Computed values

alpha-quartz silica in P3221, trigonal, C_O–Na_i complex by PBE0 (remark: C_O–Na_i(+3) may not be converged; C_O–Na_i(+2) may not be converged; the host may rearrange around C_O–Na_i(+3)) => (+2/+3) defect level above the top of the valence band 1.29 eV
Be2MgTe3 in Cc, monoclinic, Pr_Mg defect by r²SCAN+rVV10 with HSE06 band edges (remark: further charges may be stable; 4f levels left out) => (0/+1) defect level above the top of the valence band 1.94 eV, (0/+1) defect level below the bottom of the conduction band 0.82 eV